Within the Bethe-Salpeter equation (on r2SCAN's bands), CsTl2VO4 (space group I-42m) is found to have a BSE binding energy of the lowest singlet exciton of 0.214 eV and an energy offset ΔE of the lowest optically bright exciton from the lowest singlet state of 0.000 meV.
Within the Bethe-Salpeter equation (on r2SCAN's bands), BaZnO2 (barium zinc oxide) (space group P3221) is found to have a BSE binding energy of the lowest singlet exciton of 0.327 eV, an energy offset ΔE of the lowest optically bright exciton from the lowest singlet state of 0.000 meV, an energy spacing from the lowest singlet exciton (S1) to the first nondark one of 0.000 meV, a total oscillator strength of the lowest bright exciton of 0.86 per nm³, an oscillator strength f of the lowest-energy bright exciton, maximized over light polarization of 1.3 per nm³ and a singlet–triplet energy gap ΔEST of 60.5 meV.
RbH2PO3 (rubidium dihydrogen phosphite) (space group P1) (gap: G0W0) was studied in the Bethe-Salpeter equation (on r2SCAN's bands), where its BSE binding energy of the lowest singlet exciton equals 1.891 eV, its energy offset ΔE of the lowest optically bright exciton from the lowest singlet state equals 0.000 meV, its energy spacing from the lowest singlet exciton (S1) to the first nondark one equals 0.000 meV, its total oscillator strength of the lowest bright exciton equals 0.21 per nm³, its oscillator strength f of the lowest-energy bright exciton, maximized over light polarization equals 0.6 per nm³ and its singlet–triplet energy gap ΔEST equals 294.2 meV.
NaInSi2O6 clinopyroxene (gap: G0W0) was studied in the Bethe-Salpeter equation (on r2SCAN's bands), where its BSE binding energy of the lowest singlet exciton equals 0.660 eV, its energy offset ΔE of the lowest optically bright exciton from the lowest singlet state equals 0.000 meV, its energy spacing from the lowest singlet exciton (S1) to the first nondark one equals 0.000 meV, its total oscillator strength of the lowest bright exciton equals 0.49 per nm³, its oscillator strength f of the lowest-energy bright exciton, maximized over light polarization equals 1.5 per nm³ and its singlet–triplet energy gap ΔEST equals 168.4 meV.
KH4ClF4 (space group P2) (gap: G0W0) was studied in the Bethe-Salpeter equation (on r2SCAN's bands), where its BSE binding energy of the lowest singlet exciton equals 2.074 eV, its energy offset ΔE of the lowest optically bright exciton from the lowest singlet state equals 0.000 meV, its energy spacing from the lowest singlet exciton (S1) to the first nondark one equals 0.000 meV, its total oscillator strength of the lowest bright exciton equals 0.95 per nm³, its oscillator strength f of the lowest-energy bright exciton, maximized over light polarization equals 2.9 per nm³ and its singlet–triplet energy gap ΔEST equals 266.6 meV.
ceria (cerium(IV) oxide) (space group Fm-3m) was studied in the Bethe-Salpeter equation (on r2SCAN's bands), where its BSE binding energy of the lowest singlet exciton equals 0.449 eV, its energy offset ΔE of the lowest optically bright exciton from the lowest singlet state equals 79 meV, its total oscillator strength of the lowest bright exciton equals 1.49 per nm³, its oscillator strength f of the lowest-energy bright exciton, maximized over light polarization equals 1.5 per nm³ and its singlet–triplet energy gap ΔEST equals 19.0 meV.
Cs2ZrCl6 (caesium zirconium chloride) (space group Fm-3m) was studied in the Bethe-Salpeter equation (on r2SCAN's bands), where its BSE binding energy of the lowest singlet exciton equals 1.912 eV, its energy of the first bright exciton relative to the lowest singlet equals 357 meV, its total oscillator strength of the lowest bright exciton equals 1.20 per nm³, its oscillator strength f of the lowest-energy bright exciton, maximized over light polarization equals 1.2 per nm³ and its singlet–triplet energy gap ΔEST equals 218.4 meV.
Within the Bethe-Salpeter equation (on r2SCAN's bands), K2HfSe3 (space group P-31m) (gap: G0W0) is found to have a BSE binding energy of the lowest singlet exciton of 0.424 eV, an energy of the first bright exciton relative to the lowest singlet of 0.000 meV, an energy spacing from the lowest singlet exciton (S1) to the first nondark one of 0.000 meV, a total oscillator strength of the lowest bright exciton of 2.01 per nm³, an oscillator strength f of the lowest-energy bright exciton, maximized over light polarization of 3.0 per nm³ and a singlet–triplet energy gap ΔEST of 76.6 meV.
Within the Bethe-Salpeter equation (on r2SCAN's bands), W2O5Cl2 (space group Fmm2) (gap: HSE06) is found to have a BSE binding energy of the lowest singlet exciton of 0.658 eV, an energy offset ΔE of the lowest optically bright exciton from the lowest singlet state of 248 meV, a total oscillator strength of the lowest bright exciton of 0.14 per nm³ and a singlet–triplet energy gap ΔEST of 273.9 meV.
NbO2Cl (niobium dioxychloride) (space group P21/m) was studied in the Bethe-Salpeter equation (on r2SCAN's bands), where its BSE binding energy of the lowest singlet exciton equals 0.405 eV, its energy offset ΔE of the lowest optically bright exciton from the lowest singlet state equals 0.000 meV, its energy spacing from the lowest singlet exciton (S1) to the first nondark one equals 0.000 meV, its total oscillator strength of the lowest bright exciton equals 0.11 per nm³, its oscillator strength f of the lowest-energy bright exciton, maximized over light polarization equals 0.3 per nm³ and its singlet–triplet energy gap ΔEST equals 23.7 meV.
TiSi3S8 (space group P-4) was studied in the Bethe-Salpeter equation (on r2SCAN's bands), where its BSE binding energy of the lowest singlet exciton equals 0.641 eV, its energy offset ΔE of the lowest optically bright exciton from the lowest singlet state equals 0.000 meV, its total oscillator strength of the lowest bright exciton equals 0.14 per nm³ and its singlet–triplet energy gap ΔEST equals 95.9 meV.
Within the Bethe-Salpeter equation (on r2SCAN's bands), AlO(OH) (aluminum oxide hydroxide) (space group Pmn21) (gap: G0W0) is found to have a BSE binding energy of the lowest singlet exciton of 0.537 eV, an energy offset ΔE of the lowest optically bright exciton from the lowest singlet state of 0.000 meV, a total oscillator strength of the lowest bright exciton of 1.84 per nm³ and a singlet–triplet energy gap ΔEST of 85.8 meV.
Within the Bethe-Salpeter equation (on r2SCAN's bands), NaLiO (space group P213) is found to have a BSE binding energy of the lowest singlet exciton of 0.826 eV, an energy offset ΔE of the lowest optically bright exciton from the lowest singlet state of 75 meV, a total oscillator strength of the lowest bright exciton of 5.17 per nm³ and a singlet–triplet energy gap ΔEST of 142.5 meV.
Within the Bethe-Salpeter equation (on r2SCAN's bands), monoclinic cadmium dihydroxide is found to have a BSE binding energy of the lowest singlet exciton of 0.435 eV and a singlet–triplet energy gap ΔEST of 39.6 meV.
Within the Bethe-Salpeter equation (on r2SCAN's bands), KSbS2 (space group C2/c) is found to have a BSE binding energy of the lowest singlet exciton of 0.319 eV and an energy spacing from the lowest singlet exciton (S1) to the first nondark one of 143 meV.
PH4Br (phosphonium bromide) (space group P4/nmm) was studied in the Bethe-Salpeter equation (on r2SCAN's bands), where its BSE binding energy of the lowest singlet exciton equals 0.561 eV and its singlet–triplet energy gap ΔEST equals 150.6 meV.
Within the Bethe-Salpeter equation (on r2SCAN's bands), AlGeS3 (space group R-3) is found to have a BSE binding energy of the lowest singlet exciton of 0.458 eV and a singlet–triplet energy gap ΔEST of 190.6 meV.
K2Ga2As2O7 (space group P-3m1) (gap: G0W0) was studied in the Bethe-Salpeter equation (on r2SCAN's bands), where its BSE binding energy of the lowest singlet exciton equals 1.453 eV, its energy offset ΔE of the lowest optically bright exciton from the lowest singlet state equals 0.000 meV, its energy spacing from the lowest singlet exciton (S1) to the first nondark one equals 0.000 meV, its total oscillator strength of the lowest bright exciton equals 4.40 per nm³, its oscillator strength f of the lowest-energy bright exciton, maximized over light polarization equals 6.6 per nm³ and its singlet–triplet energy gap ΔEST equals 916.0 meV.
AlVO4 (aluminum orthovanadate) (space group I-4) was studied in the Bethe-Salpeter equation (on r2SCAN's bands), where its BSE binding energy of the lowest singlet exciton equals 2.989 eV, its energy offset ΔE of the lowest optically bright exciton from the lowest singlet state equals 334 meV, its energy spacing from the lowest singlet exciton (S1) to the first nondark one equals 334 meV and its singlet–triplet energy gap ΔEST equals 355.4 meV.
Within the Bethe-Salpeter equation (on r2SCAN's bands), Na2YInO4 (space group C2/m) is found to have a BSE binding energy of the lowest singlet exciton of 0.415 eV.
Within the Bethe-Salpeter equation (on r2SCAN's bands), Li2CeBr6 (space group C2/m) is found to have a BSE binding energy of the lowest singlet exciton of 1.226 eV, an energy offset ΔE of the lowest optically bright exciton from the lowest singlet state of 577 meV, a total oscillator strength of the lowest bright exciton of 0.11 per nm³, an oscillator strength f of the lowest-energy bright exciton, maximized over light polarization of 0.3 per nm³ and a singlet–triplet energy gap ΔEST of 1.5 meV.
Within the Bethe-Salpeter equation (on r2SCAN's bands), Tl2TeCl6 (space group Fm-3m) is found to have a BSE binding energy of the lowest singlet exciton of 0.426 eV, an energy offset ΔE of the lowest optically bright exciton from the lowest singlet state of 0.000 meV, a total oscillator strength of the lowest bright exciton of 1.66 per nm³ and a singlet–triplet energy gap ΔEST of 901.5 meV.
Within the Bethe-Salpeter equation (on r2SCAN's bands), BaPb2Br2F4 (space group I4/mmm) is found to have a BSE binding energy of the lowest singlet exciton of 0.369 eV and a singlet–triplet energy gap ΔEST of 104.7 meV.
Within the Bethe-Salpeter equation (on r2SCAN's bands), GeP4Br4 (space group F-43m) is found to have a BSE binding energy of the lowest singlet exciton of 0.681 eV and a singlet–triplet energy gap ΔEST of 42.8 meV.
Within the Bethe-Salpeter equation (on r2SCAN's bands), Cs2RbHgH4F (space group I4/mcm) is found to have a BSE binding energy of the lowest singlet exciton of 0.587 eV, an energy offset ΔE of the lowest optically bright exciton from the lowest singlet state of 0.000 meV, a total oscillator strength of the lowest bright exciton of 1.32 per nm³, an oscillator strength f of the lowest-energy bright exciton, maximized over light polarization of 4.0 per nm³ and a singlet–triplet energy gap ΔEST of 645.5 meV.
Cs2Se2O5 (space group C2/c) (gap: G0W0) was studied in the Bethe-Salpeter equation (on r2SCAN's bands), where its BSE binding energy of the lowest singlet exciton equals 2.008 eV, its energy offset ΔE of the lowest optically bright exciton from the lowest singlet state equals 4 meV, its energy spacing from the lowest singlet exciton (S1) to the first nondark one equals 4 meV, its total oscillator strength of the lowest bright exciton equals 0.56 per nm³, its oscillator strength f of the lowest-energy bright exciton, maximized over light polarization equals 1.7 per nm³ and its singlet–triplet energy gap ΔEST equals 760.5 meV.
Bi2NbO4(AsO4) (space group I-4) was studied in the Bethe-Salpeter equation (on r2SCAN's bands), where its BSE binding energy of the lowest singlet exciton equals 0.480 eV, its energy offset ΔE of the lowest optically bright exciton from the lowest singlet state equals 20 meV, its total oscillator strength of the lowest bright exciton equals 1.76 per nm³, its oscillator strength f of the lowest-energy bright exciton, maximized over light polarization equals 5.3 per nm³ and its singlet–triplet energy gap ΔEST equals 168.9 meV.
Sc2Br3Cl3 (space group P31m) was studied in the Bethe-Salpeter equation (on r2SCAN's bands), where its BSE binding energy of the lowest singlet exciton equals 1.343 eV, its energy offset ΔE of the lowest optically bright exciton from the lowest singlet state equals 96 meV, its total oscillator strength of the lowest bright exciton equals 1.94 per nm³ and its singlet–triplet energy gap ΔEST equals 54.3 meV.
Sr(PF6)Cl (space group P4/nmm) (gap: G0W0) was studied in the Bethe-Salpeter equation (on r2SCAN's bands), where its BSE binding energy of the lowest singlet exciton equals 1.044 eV, its energy offset ΔE of the lowest optically bright exciton from the lowest singlet state equals 0.000 meV, its energy spacing from the lowest singlet exciton (S1) to the first nondark one equals 0.000 meV, its total oscillator strength of the lowest bright exciton equals 3.56 per nm³, its oscillator strength f of the lowest-energy bright exciton, maximized over light polarization equals 5.3 per nm³ and its singlet–triplet energy gap ΔEST equals 246.8 meV.
CsInSiF6 (space group P3m1) was studied in the Bethe-Salpeter equation (on r2SCAN's bands), where its BSE binding energy of the lowest singlet exciton equals 1.669 eV, its energy offset ΔE of the lowest optically bright exciton from the lowest singlet state equals 0.000 meV, its energy spacing from the lowest singlet exciton (S1) to the first nondark one equals 0.000 meV, its total oscillator strength of the lowest bright exciton equals 4.46 per nm³, its oscillator strength f of the lowest-energy bright exciton, maximized over light polarization equals 13.4 per nm³ and its singlet–triplet energy gap ΔEST equals 1979.0 meV.
L-antimony(III) oxide fluoride was studied in the Bethe-Salpeter equation (on r2SCAN's bands), where its BSE binding energy of the lowest singlet exciton equals 0.505 eV and its singlet–triplet energy gap ΔEST equals 582.6 meV.
Within the Bethe-Salpeter equation (on r2SCAN's bands), CsRbCl2 (space group Fm-3m) is found to have a BSE binding energy of the lowest singlet exciton of 0.854 eV, an energy offset ΔE of the lowest optically bright exciton from the lowest singlet state of 0.000 meV, an energy spacing from the lowest singlet exciton (S1) to the first nondark one of 0.000 meV, a total oscillator strength of the lowest bright exciton of 12.71 per nm³, an oscillator strength f of the lowest-energy bright exciton, maximized over light polarization of 12.7 per nm³ and a singlet–triplet energy gap ΔEST of 194.7 meV.